| Compound | System | Method | Remark | Result |
|---|---|---|---|---|
| (0001) face of bare ruthenium | ordered monolayer of the amine C4H11N (R-NH2 → RNH2*, R = butyl), 3.97 molecules per nm², 1 per cell | BEEF-vdW on rev-vdW-DF2 geometries | not checked against measurements | energy of reaction per attached molecule starting from the unfunctionalised substrate and the gas (negative if downhill) -0.84 eV; work function Φ of the uncoated substrate 5.23 eV |
| pristine α-Al2O3(0001) | ordered monolayer of the phosphonic acid C12H27O3P (R-PO(OH)2 → RPO3H* + H*, R = dodecyl, H* on a surface anion), 3.41 molecules per nm², 2 per cell | BEEF-vdW on rev-vdW-DF2 geometries | not checked against measurements; protons moved, so the layer isn't quite the equation's product; includes a rearrangement of the surface | energy of reaction per attached molecule starting from the unfunctionalised substrate and the gas (negative if downhill) -4.07 eV |